DFT results

Within r2SCAN+rVV10, SrO-terminated tetragonal SrTiO3(001), hydroxylated and reconstructed, with bridging OH (two Sr each) and lattice OH, and F in place of 3.3 OH per nm² (1.21 nm^2 surface supercell) (remark: from a provisional projection) is found to have a ⟨ICOHP⟩ of intact Sr–O back bonds, before modification, surface Sr sites taking up 1 added F of -0.72 eV and a mean ICOHP of the intact Sr–O back bonds after modification, for surface Sr bonded to 1 added F of -0.71 eV.